Calculated properties

one-shot HSE06 on r2SCAN+rVV10 orbitals and geometries run on substrate-free HfO2 film 5 cation layers thick, cut parallel to the (111) plane of the monoclinic P21/c crystal, with 2 × (O replaced by NH) on each face per 49 Å² cell (remark: not checked against measurements; sensitive to the arrangement of H; the k-mesh can miss a band edge) finished: ionization energy averaged over both surfaces = 6.74 eV, electron affinity referenced to the mean vacuum level of the two surfaces = 1.26 eV, calculated band gap Eg (counting any surface states) = 5.47 eV
r2SCAN+rVV10 run on unsupported (111) nanosheet comprising 5 cationic layers of orthorhombic Pca21-ZrO2, polar axis c, at +3% biaxial strain, with 1 × (OH⁻ added on the positive face and H⁺ added on the negative face) per 49 Å² cell (remark: the same calculation in HSE06 missed its lab check; sensitive to the arrangement of H; the k-mesh can miss a band edge) finished: IP (bulk VBM, P⁺ surface) = 7.01 eV, ionization energy from the bulk VBM at the negative polar surface = 6.21 eV
one-shot HSE06 on r2SCAN+rVV10 orbitals and geometries run on substrate-free Hf0.5Zr0.5O2 film 8 cation layers thick, cut parallel to the (-111) plane of the monoclinic P21/c crystal, Hf and Zr in alternate planes, in-plane lattice relaxed, with areas as cut, bare (remark: not checked against measurements; the k-mesh can miss a band edge) finished: higher of the two faces' vacuum levels minus the valence band edge energy = 7.64 eV, ionisation potential referenced to the lower of the two faces' vacuum levels = 7.59 eV, electron affinity referenced to the higher of the slab's two vacuum levels = 2.55 eV, EEA on the low-vacuum-level side of the slab = 2.50 eV, calculated band gap Eg (counting any surface states) = 5.09 eV